compound & case & method & remark & result \\
\hline
amorphous HfO$_{2}$ slab terminated by 6.7 F per nm² & MoO2Cl2 adsorbed, 1.19 nm² cell & transition-state theory on r2SCAN+rVV10 & not checked against measurements; includes a rearrangement of the surface; one patch of a glass that a learned potential made; the slab has a lower form & Arrhenius desorption activation energy of the intact molecule at 250 °C 1.39 eV; log10 of the prefactor of molecular desorption in s⁻¹ at 250 °C 17.9; log10[k$_{des}$,mol (s⁻¹)] at 150 °C 1.4; log10[k$_{des}$,mol (s⁻¹)] at 250 °C 4.6; log10[k$_{des}$,mol (s⁻¹)] at 350 °C 6.7; log10[k$_{des}$,mol (s⁻¹)] at 450 °C 8.2 \\
amorphous SiO$_{2}$ with 4.1 OH/nm² & reaction O-H* + CoCp(CO)2 → O-Co(CO)2* + CpH (CoCp(CO)2 = dicarbonyl(cyclopentadienyl)cobalt) at a full inhibitor layer of bis(dimethylamino)dimethylsilane (bound by SiMe2(NMe2)2 + H* → SiC4H12N* + C2H7N; 2.1 per nm²), less one molecule per cell,, 1.45 nm² cell & HSE06-D3(BJ)//r2SCAN+rVV10 & not checked against measurements; one patch of a glass that a learned potential made; the reference layer relaxed to a lower form; the slab has a lower form & ΔE‡ relative to the separated reactants 1.56 eV; E$_{a}$ from the adsorbed state 2.26 eV; ΔE$_{TS}$, inhibited minus uninhibited surface, each at its best site 0.52 eV; ΔE, separated reactants → adsorbed products 0.67 eV; reaction energy from the separated reactants to the separated products 1.13 eV \\
bare TiN(100) surface & reaction W(CO)6 → W(CO)5* + CO* at a full inhibitor layer of aniline (bound by aniline → C6H6N* + ½ H2; 4.5 per nm²), 1.78 nm² cell, gas at 10 Pa & transition-state theory on rev-vdW-DF2//r2SCAN+rVV10 & not checked against measurements; an unconfirmed saddle; its electronic state is in doubt; with estimated vibrations & Arrhenius activation energy referenced to the adsorbed state at 250 °C 2.35 eV; log10(k/s⁻¹) from the adsorbed state at 250 °C -11.9; base-10 logarithm of the per-site forward rate in s⁻¹ at 250 °C, assuming no reverse reaction -23.1 \\
bare W(110) & tetrakis(dimethylamido)hafnium adsorbed on a full inhibitor layer of dichlorodimethylsilane (bound by SiMe2Cl2 → SiC2H6* + 2 Cl*; 2.0 per nm²), less one molecule per cell,, 1.48 nm² cell & optB88-vdW//r2SCAN+rVV10 & not checked against measurements & non-dissociative adsorption energy (negative if bound) -1.12 eV \\